Computed values

crystal  theory  C-H bond length in the transition state (breaking bond) [angstrom]  ν‡ (magnitude of the imaginary frequency, fixed slab) [cm⁻¹]  Bader charge on the adsorbate in the transition state (net) [e]  ZPE correction to the forward barrier [eV]
elementary step cyclo[CCCH₂CH₂CCHCHCH₂]* → cyclo[CCCH₂CHCCHCHCH₂]* + H* on the Rh(211) surface  rev-vdW-DF2  1.59  827  -0.57  -0.14